r²SCAN+rVV10 gives orthorhombic In3TlAuCs (Cmcm, No. 63) a bulk modulus B of 34 GPa.

GGA-PBEsol predicts that Zr3Co4Si4 (Immm) has an intrinsic resistivity at 300 K of 40.6 μΩ cm.

r²SCAN gives HfTaTc2 (Fm-3m) a bulk modulus B of 233 GPa.

HSE predicts that NbPtIn (F-43m) has a theoretical minimum direct band gap of 1.02 eV and a theoretical band gap with SOC of 0.94 eV.

r²SCAN predicts that tetragonal ThNTe (P4/nmm, No. 129) has a crystal density of 9.11 g cm⁻³, an E_hull (compound itself excluded from the hull) of 182 meV per atom, a cohesive energy of the solid of 5.87 eV atom⁻¹ and a density of states at the Fermi energy of 0.74 per eV per atom.

r²SCAN gives tetragonal strontium tetrafluoroberyllate (SrBeF4) (I4_1/amd, No. 141) a magnetization M of 0.00 μB/atom.

r²SCAN+rVV10 gives a (001)-oriented orthorhombic VCuK2Se4 surface (Fddd, No. 70) an ionization potential of 4.48 eV.

r²SCAN gives CuTcO4 (I-4) a magnetization M of 0.00 μB/atom.

RPBE predicts that the (001) surface of CoNi3Pt2 (P2/m) (slab: large) has an E_ads(O) from RPBE of 1.20 eV.

r²SCAN+U gives monoclinic Ti9Al2Ni4O25 (P2_1/m, No. 11) a crystal density of 4.19 g cm⁻³ and an E_hull (compound itself excluded from the hull) of 33 meV per atom.

r²SCAN predicts that monoclinic ZnCu3LiSi2S7 (Cc, No. 9) has a volume of 18.1 Å^3/atom.

r²SCAN+rVV10 predicts that a (011)-oriented orthorhombic GaBiSr2S5 surface (Pnma, No. 62) has an ionization potential of 5.16 eV.

r²SCAN predicts that OsSi2 (C2/m) has a crystal density of 9.64 g cm⁻³, an E_hull (compound itself excluded from the hull) of 72 meV per atom, a cohesive energy of the solid of 6.23 eV atom⁻¹ and a density of states at the Fermi energy of 0.09 per eV per atom. Measurements on OsSi2 (orthorhombic, Cmce) find a density of 9.66 g/cm³.

HSE predicts that Cr2Ge3O12 (P21/c) has a theoretical minimum direct band gap of 1.83 eV and a theoretical band gap with SOC of 1.71 eV.

r²SCAN gives a (210)-oriented orthorhombic OsTaB surface (Pnma, No. 62) a work function of 4.61 eV.

r²SCAN predicts that a (201)-oriented orthorhombic TiInScO5 surface (Pnma, No. 62) has a surface energy γ of 1.05 J m-2.

HSE gives monoclinic samarium orthoborate (SmBO3) (C2/c, No. 15) (remark: 4f levels left out) a theoretical band gap of 6.53 eV.

r²SCAN predicts that the (001) surface of orthorhombic lanthanum gadolinium oxide (LaGdO3) (Pnma, No. 62) has a surface energy γ of 1.06 J m-2.

HSE gives Pr8CoV3O16(AsO4)4 (I-42m) (remark: 4f levels left out) a theoretical band gap with SOC of 2.78 eV.

r²SCAN predicts that a (100)-oriented monoclinic AlBe10Cl3F20 surface (C2, No. 5) has a surface energy γ of 0.19 J m-2.

r²SCAN+U predicts that triclinic Ti9O17 (P-1, No. 2) has a ΔEf of -3.27 eV atom⁻¹.

PBEsol, with faces that a learned potential relaxed and DFT didn't gives stannite ZnCu2SiTe4 a formation energy of a 5 nm nanoparticle from MLIP-relaxed slabs (no DFT relaxation) of -0.025 eV atom⁻¹.

r²SCAN predicts that Sc2SbSe (Pmmn) has an elongation of the Wulff shape of 1.02, a flatness of the Wulff construction of 1.15, a proportion of the equilibrium particle surface occupied by the dominant facet type of 24 %, an area-averaged γ of the equilibrium crystal shape (ECS) of 0.85 J m-2, an E_form (5 nm NP) of -1.301 eV atom⁻¹ and a degree of sphericity of the equilibrium crystal habit of 0.93.

r²SCAN+rVV10 predicts that orthorhombic GaIn3N4 (Pmn2_1, No. 31) has a magnetization M of 0.00 μB/atom.